First-principles data

- Ba2CF12LiO3RbTh4 (No. 65): HSE06 frequency of the most intense IR-active phonon with the HSE06 hybrid functional 353 1/cm, IR intensity of the strongest mode (HSE06) 1812 km/mol per formula unit, total IR intensity per unit volume (HSE06) 33.60 km/mol per Å³, HSE06-calculated ratio of the strongest infrared line's strength to the summed strength of all lines 15 %, highest Γ-point phonon frequency without LO–TO splitting (HSE06) 696 1/cm